Computed values

crystal & space group & case & theory & remark & result \\
\hline
SrAu2Cu & R-3m & (11-20) surface, 11.1 Å film & WC & - & density of electronic states g(E) within roughly 0.2 eV on either side of the Fermi level 0.297 states/eV per atom \\
Sc3Ru2Au & P4/mmm & (110) surface, 9.2 Å film & r2SCAN & - & density of electronic states g(E) within roughly 0.2 eV on either side of the Fermi level 0.647 states/eV per atom \\
MnAl & #141 & (101) surface plane, 6.6 Å slab & PBEsol & - & density of electronic states g(E) within roughly 0.2 eV on either side of the Fermi level 0.852 states/eV per atom; spin polarization around the Fermi energy -25.95 %; largest on-site spin moment 3.412 Bohr magnetons \\
Co$_{2}$Pt$_{4}$CuAl & #8 & - & HSE06 & - & density of electronic states g(E) within roughly 0.2 eV on either side of the Fermi level 0.373 states/eV per atom; spin polarization around the Fermi energy -7.48 %; largest on-site spin moment 2.447 Bohr magnetons \\
Rb$_{2}$RhF$_{6}$ & #164 & (11-20) surface plane, 8.8 Å slab & PBEsol & - & density of electronic states g(E) within roughly 0.2 eV on either side of the Fermi level 0.824 states/eV per atom; spin polarization around the Fermi energy -96.10 %; largest on-site spin moment 0.648 Bohr magnetons \\
SrAu$_{2}$In & #194 & - & WC & - & density of electronic states g(E) within roughly 0.2 eV on either side of the Fermi level 0.447 states/eV per atom \\
Hf$_{2}$PdP$_{2}$ & #194 & (11-20) surface plane, 7.8 Å slab & TASK & - & density of electronic states g(E) within roughly 0.2 eV on either side of the Fermi level 0.297 states/eV per atom \\
HfTi4C5 & I4/m & - & LDA & - & density of electronic states g(E) within roughly 0.2 eV on either side of the Fermi level 0.152 states/eV per atom \\
Sr2Pd2Ag & P4/mbm & (100) surface, 7.4 Å film & WC & doubtful & density of electronic states g(E) within roughly 0.2 eV on either side of the Fermi level 0.369 states/eV per atom \\
Nb$_{2}$V$_{3}$Al & #194 & (10-10) surface plane, 12.7 Å slab & r2SCAN & - & density of electronic states g(E) within roughly 0.2 eV on either side of the Fermi level 1.101 states/eV per atom \\
Ta$_{4}$Ru$_{5}$Zn & #123 & (110) surface plane, 4.5 Å slab & PBEsol & doubtful & density of electronic states g(E) within roughly 0.2 eV on either side of the Fermi level 0.766 states/eV per atom \\
CuIn3 & P21/m & (110) surface, 10.6 Å film & r2SCAN & doubtful & density of electronic states g(E) within roughly 0.2 eV on either side of the Fermi level 0.362 states/eV per atom \\
VSn$_{2}$Se$_{6}$ & #148 & two-dimensional crystal, number of layers: 2 & HSE06+D3(BJ) & not the ground state; doubtful & density of electronic states g(E) within roughly 0.2 eV on either side of the Fermi level 0.215 states/eV per atom \\
Ti6Pb2O & P-3m1 & (10-10) surface, 5.1 Å film & vdW-DF2 & - & density of electronic states g(E) within roughly 0.2 eV on either side of the Fermi level 1.426 states/eV per atom \\
W6Ag & R-3 & (10-11) surface, 7.8 Å film & HSE06 & - & density of electronic states g(E) within roughly 0.2 eV on either side of the Fermi level 0.662 states/eV per atom \\
Ba$_{3}$O & #67 & (110) surface plane, 12.0 Å slab & r2SCAN & - & density of electronic states g(E) within roughly 0.2 eV on either side of the Fermi level 1.097 states/eV per atom \\
Pt5Cu2Ga & Pbam & (100) surface, 5.4 Å film & PBEsol & - & density of electronic states g(E) within roughly 0.2 eV on either side of the Fermi level 0.990 states/eV per atom \\
Zr$_{2}$TiAu & #123 & (110) surface plane, 8.8 Å slab & r2SCAN & - & density of electronic states g(E) within roughly 0.2 eV on either side of the Fermi level 1.079 states/eV per atom \\
MgAu$_{6}$Zn$_{5}$ & #71 & (001) surface plane, 6.6 Å slab & BEEF-vdW & - & density of electronic states g(E) within roughly 0.2 eV on either side of the Fermi level 0.403 states/eV per atom \\
Mg$_{3}$PtGa$_{3}$Ge$_{2}$ & #189 & - & BEEF-vdW & - & density of electronic states g(E) within roughly 0.2 eV on either side of the Fermi level 0.179 states/eV per atom \\
Ta4W & I4/m & - & PBEsol & - & density of electronic states g(E) within roughly 0.2 eV on either side of the Fermi level 1.052 states/eV per atom \\
Pd$_{2}$InGa & #194 & - & r2SCAN & - & density of electronic states g(E) within roughly 0.2 eV on either side of the Fermi level 0.262 states/eV per atom \\
NbMoSi & #189 & (10-10) surface plane, 17.9 Å slab & HSE06 & - & density of electronic states g(E) within roughly 0.2 eV on either side of the Fermi level 0.367 states/eV per atom \\
Au$_{8}$Zn$_{2}$Sn & #12 & (100) surface plane, 7.1 Å slab & HSE06 & - & density of electronic states g(E) within roughly 0.2 eV on either side of the Fermi level 0.243 states/eV per atom \\